Simulation summary

compound	space group	method	computed least direct gap [eV]
NH3F	R-3m	HSE06	8.76
CsHgCl3	P4/mmm	HSE06	3.86